When C on O's site next to Sn on Hf's site in monoclinic HfO2 in P21/c (charge -1, spin 1/2, on the O site with 4 Hf at a mean 2.20 Å, about C1 symmetry, nucleus: Hf with 6 O at 2.05 to 2.28 Å and 1 C at 2.31 Å, 2.31 Å from the atom with the most spin) is calculated with DFT-HSE06 (remark: this charge is never the stable one; the isotropic part lacks core polarization), the principal ¹⁷⁷Hf hyperfine value (smallest in size) is 92.7 MHz, the principal ¹⁷⁷Hf hyperfine value (middle in size) is 94.9 MHz and the principal ¹⁷⁷Hf hyperfine value (largest in size) is 138 MHz.